MACE-MPA-0 (machine-learned potential) run on MnFe2Co3 (P4/mmm) finished: lowest optical phonon at the zone centre (negative if imaginary) = 142.4 cm⁻¹
PBEsol run on Li2YRhO4 (P2/m), in the Li2ScRhO4 lattice finished: lowest optical phonon at the zone centre (negative if imaginary) = 126.3 cm⁻¹
PBEsol run on ordered Sn0.3Si0.7 (I-4m2), under uniaxial strain of +3% in the [110] direction finished: lowest optical phonon at the zone centre (negative if imaginary) = 32.54 cm⁻¹
PBEsol run on Pd5AlGe (P4/mmm) finished: lowest optical phonon at the zone centre (negative if imaginary) = 92.91 cm⁻¹